Calculated properties

Crystal	Symmetry	System	Functional	Result	measured
BaSrZnTeO6	Cm	-	BLYP	calculated smallest direct gap 0.929 eV	-
Mo3S2SeTe3	Cm	at 2 GPa	HSE06+D3(BJ)	calculated smallest direct gap 1.538 eV	-
magnesium metavanadate	C2/m, #12	8 GPa	GLLB-SC	calculated smallest direct gap 4.030 eV	-
ScBiSbInO$_{6}$	R3, #146	4 GPa	HSE06 hybrid DFT	calculated smallest direct gap 4.063 eV	-
TaAu$_{3}$Te$_{4}$	P$\bar{4}$3m, #215	-	CAM-B3LYP	calculated smallest direct gap 4.347 eV	-
TlIrZrMg	F$\bar{4}$3m, #216	-	GW (G₀W₀@PBE)	calculated smallest direct gap 1.112 eV	-
strontium oxide	P6$_{3}$/mmc, #194	-	r2SCAN meta-GGA	calculated smallest direct gap 3.687 eV	SrO (phase not stated): smallest direct gap = 5.79 eV (2 K, at X)
Cd$_{3}$ZnSSe$_{2}$Te	Cm, #8	+2% [010] uniaxial strain	HSE06 hybrid DFT	calculated smallest direct gap 1.445 eV; energy relative to the unstrained cell 1.723 meV/atom; uniaxial stress, positive in tension 0.985 GPa	-
CuLuMgP$_{2}$	P3m1, #156	-	HSEsol	calculated smallest direct gap 1.996 eV	-
K2Ba2BiSb	P-4m2	-0.75% biaxial strain in the (100) plane	HSE06 hybrid DFT	calculated smallest direct gap 1.476 eV	-
sodium thioantimonate	P$\bar{4}$3m, #215	-	optB88-vdW	calculated smallest direct gap 1.292 eV	-
AlInSb$_{2}$	P3m1, #156	biaxial ε$_{∥}$ = +4.5%, (11$\bar{2}$0) plane	HSE12s	calculated smallest direct gap 0.190 eV	-
Ga$_{2}$B$_{2}$As$_{3}$Sb	R3m, #160	-	r2SCAN meta-GGA	calculated smallest direct gap 0.293 eV	-
cadmium pyrophosphate	C2/m, #12	-	HSE06 hybrid DFT	calculated smallest direct gap 5.479 eV; hole mass (harmonic mean over directions) 1.390 m_e	-
AlIn$_{4}$As$_{4}$Sb	R3m, #160	+0.75% shear, axes [1$\bar{1}$00] and [11$\bar{2}$0]	HISS	calculated smallest direct gap 0.907 eV; energy relative to the unstrained cell 0.185 meV/atom; shear stress 0.282 GPa	-
H$_{2}$SeCl	P1, #1	-	TASK	calculated smallest direct gap 3.534 eV	-